r²SCAN+U run on MnTl₂F₆ in Fm3̄m, no. 225 finished: electron DOS mass mde = 4.3 m_e, 300 K effective density of conduction-band states NC = 2.2e+20 cm^-3, ΔE to next CB (same spin) = 0.07 eV, hole effective mass = 2.0 m_e, hole density-of-states effective mass = 3.3 m_e, VB effective density of states at room temperature = 1.5e+20 cm^-3